crystal & space group & method & result \\
\hline
Mn2C & P-31m & DFT (r2SCAN) & density of states at the Fermi energy 0.58 per eV per atom \\
RbTlPbF4 & I4mm & DFT (r2SCAN) & number of 4p electrons per rubidium atom in filled states 6.0; VBM-referenced center of mass of the occupied Rb 4p partial DOS -7.98 eV; number of 6s electrons per thallium atom in filled states 1.7; VBM-referenced center of mass of the occupied Tl 6s partial DOS -2.68 eV; number of 6p electrons per thallium atom in filled states 0.6; VBM-referenced center of mass of the occupied Tl 6p partial DOS -2.29 eV \\
KTl2CeCl6 & P21/c & r²SCAN+U shifted to the HSE06 gap & long-wavelength refractive index 1.69; electronic dielectric constant 2.85; optical constant n at 589 nm 1.71; zero-frequency electronic birefringence Δn(0) 0.018; birefringence at 589 nm 0.019; Abbe's number 47 \\
BiLiMgO$_4$ & No. 74 & DFT (r2SCAN) & m$_e$* (DOS) 0.40 m₀; N$_c$ at room temperature 6.3e+18 cm^-3; energy difference between the first and second conduction bands 1.26 eV; hole effective mass 4.3 m₀; DOS effective mass m*$_{DOS}$ (holes) 15 m₀; hole effective density of states (Nv) at room temperature 1.5e+21 cm^-3 \\